First-principles data

r2SCANh run on PdPtHf15Ti7O48 (Cmm2) finished: computed band gap = 2.35 eV
r²SCAN run on Lu₅Si₃C (0001) (P6₃/mcm) finished: E_vac − E_F = 2.68 eV
r²SCAN run on Sc4TaC3SBr (R3m) finished: formation energy per atom = -1.25 eV/atom
r2SCAN+U run on Cs₃FeMo₂(SO₄)₆ (P3̄) finished: rigidity modulus = 19 GPa, Young's modulus E = 47 GPa
r²SCAN run on BaRu₂Si₂ (110) (Fddd) finished: surface energy per unit area = 1.37 J/m²
r²SCAN run on Co3IrPd2 (Amm2) finished: maximum on-site magnetic moment = 2.21 Bohr magnetons, magnetisation μ_0M = 1.16 T, absolute value of the spin polarization at E_F = 52 %, ferromagnetic stabilization energy relative to the lowest competing magnetic order = 150 meV per magnetic atom
r²SCAN run on ScHfO₂ (P3̄m1) finished: compression modulus = 179 GPa
r2SCAN, for its lowest face run on Tb₆Zr₆N₁₁ (C2/m) finished: E_surf = 1.33 J/m², work function = 2.24 eV